According to DFT-r2SCAN, BaCaAs₂ (space group P-6m2, hexagonal) has a formation energy per atom of -1.30 eV atom⁻¹.

At the MGGAC level, MgYCu₂(110) surface (space group Fm-3m, cubic) (t_film = 9.3 Å) shows a near-Fermi-level density of states (DOS, window half-width ≈ 0.2 eV) of 0.715 states/eV per atom.

According to HSE03, a neutral P-on-Ga antisite defect (site 5 of 5) in Ga₅AlN₂P₄ (space group Cm, monoclinic) (36-atom simulation cell) has a calculated widest gap in the density of states around E_F of 0.599 eV and a calculated HOMO-LUMO gap of 0.599 eV.

At the r2SCAN+SOC level, Zr₃Mo₃N₄ (space group R32, rhombohedral) shows a near-Fermi-level density of states (DOS, window half-width ≈ 0.4 eV) of 0.474 states/eV per atom.

At the MACE-MPA-0 (machine-learned potential) level, AgCu₃Au₄Sn₄ (space group C2/m, monoclinic) shows a formation energy per atom of -0.08 eV atom⁻¹.

According to DFT (LDA), the (100) surface of LiO3 (space group Imm2) (8.2 Å film) has a near-Fermi-level density of states (DOS, window half-width ≈ 0.2 eV) of 0.401 states/eV per atom.

According to DFT-r2SCAN, La2IrRu2Ni (space group C2/m) has a formation energy per atom of -0.39 eV atom⁻¹.

According to PBEsol+DMFT, a neutral N-on-C antisite in CrNbCN (space group R3m) (28-atom cell) has a max. long-lived d moment (PM state) of 1.974 Bohr magnetons and a largest instantaneous d-electron local moment of 2.552 Bohr magnetons.

According to DFT-r2SCAN, a neutral Se vacancy (next to 1 Cd and 3 Mg) in MgCd2Zn2Se5 (space group R3m) (40-atom cell, from the pure elements) has an E_f of 3.79 eV.

According to TASK, the (110) surface of PtGaAl4 (space group I41/amd) (4.2 Å film) has a near-Fermi-level density of states (DOS, window half-width ≈ 0.2 eV) of 0.344 states/eV per atom.

At the DFT-HSE06 level, Sn-site Lu in Ti₃Sn (space group Pm-3m, cubic) (site fraction 1/8) shows an energy of substitution of 2.62 eV.

According to DFT-HSE06, MnSe₂O₅(001) surface (space group C2/c, monoclinic) (t_film = 12.7 Å) has a calculated bandgap energy of 3.80 eV.

According to DFT-HSE06, As-site Sb in Sr₂Ru₂As₂N (space group C2/m, monoclinic) (site fraction 1/8) has a near-Fermi-level density of states (DOS, window half-width ≈ 0.4 eV) of 0.386 states/eV per atom.

At the OFR2 level, In-site Sn in Ag₅In (space group R3m, rhombohedral) (site fraction 1/4) (remark: doubtful) shows a near-Fermi-level density of states (DOS, window half-width ≈ 0.4 eV) of 0.258 states/eV per atom.

At the DFT-PBEsol level, the (001) surface of CoPd2Ni5 (space group Immm) (7.5 Å film) shows a work function Φ of 4.74 eV.

At the HSE12 level, Zn₂SiO₄ (space group I-42d, tetragonal) shows a calculated widest gap in the density of states around E_F of 5.296 eV and a calculated HOMO-LUMO gap of 5.296 eV. In experiments on Zn2SiO4 (willemite, R-3), the band gap is 5.4 eV.

According to DFT-r2SCAN, CaCuAs(11-20) surface (space group P-6m2, hexagonal) (t_film = 8.1 Å) has an average nearest-neighbour interatomic distance of 2.507 Å, a separation of the film's two opposite outermost atomic planes of 6.178 Å and a closest atom–atom distance of 2.274 Å.

At the DFT-PBEsol level, Sb₃Te₂Se₂(010) surface (space group C2/m, monoclinic) (t_film = 10.7 Å) shows an E_surf of 0.35 J/m^2.

At the DFT-PBEsol level, a neutral vacancy on the Sb sublattice in La₂Pt₂SbP (space group P3m1, trigonal) (24-atom cell, μ_i = μ_i(pure element)) shows an E_f of 1.98 eV.

According to DFT-r2SCAN, Pb substituting for Li in LiFeCl4 (space group I-4) (1 in 5) has a total spin moment m_s of the cell of 24 Bohr magnetons and a highest spin magnetic moment among all atomic sites of 3.902 Bohr magnetons.

According to DFT-PBEsol, a (10-10)-cut slab of TaPd₃ (~14 Å slab cut parallel to {10-10} of the hexagonal parent structure, with Au occupying the outermost Pd sites) has a work function Φ of 4.99 eV.

At the BEEF-vdW level, InGa₄AsSb₄(100) surface (space group Imm2, orthorhombic) (t_film = 4.3 Å) shows an IP of 5.08 eV.

At the PET-OMat-S (machine-learned potential) level, YNiCuZn (space group R3m) (remark: without LO-TO splitting) shows a highest phonon wavenumber at q = 0 (without LO–TO splitting) of 232 cm-1.

At the r2SCAN+D3(BJ) level, Ga2Te5 (space group C2/m) shows an average nearest-neighbor distance for tellurium atoms of 2.702 Å.

At the DFT-HSE06 level, Sr2PdGe2 (space group C2/m) shows a calculated bandgap energy of 0.00 eV.

At the DFT-r2SCAN level, IrPtSi (space group P4/nmm, tetragonal) shows an a-axis length of 3.863 Å, a cell length c of 6.028 Å, a ρ_calc of 15.34 g/cm3, an average nearest-neighbour interatomic distance of 2.310 Å and an average distance between Ir and its 12 nearest neighbours of 2.721 Å.

According to DFT-HSE06, a neutral P-on-Sb antisite defect (site 2 of 5) in In₅AlPSb₅ (space group P1, triclinic) (36-atom simulation cell) has a calculated widest gap in the density of states around E_F of 0.237 eV and a calculated HOMO-LUMO gap of 0.237 eV.

At the r2SCAN50 level, RbTaSBr4 (space group C2) shows a calculated widest gap in the density of states around E_F of 5.611 eV and a calculated HOMO-LUMO gap of 5.611 eV.

According to DFT-r2SCAN, a neutral vacancy on the As sublattice in Al₂PAs (space group R-3m, rhombohedral) (32-atom cell, μ_i = μ_i(pure element)) has an E_f of 1.03 eV.

At the rVV10 level, a 2D sheet of CrAlSe₃ (space group Cmc2₁, orthorhombic) (layer number N = 1) shows an electron affinity χ of 5.01 eV.

At the AM05 level, Ge-site Co in stannite Cu₂ZnGeS₄ (space group I-42m, tetragonal) (site fraction 1/4) (remark: doubtful: the moment doesn't fit the electron count, so bands are partly filled on this k-mesh) shows a total spin moment m_s of the cell of 2.194 Bohr magnetons and a highest spin magnetic moment among all atomic sites of 1.686 Bohr magnetons.

At the DFT-PBEsol level, BaZn₂Al₂Ga₃ (space group Cm, monoclinic) shows a volume per atom of 19.5 Å³/atom.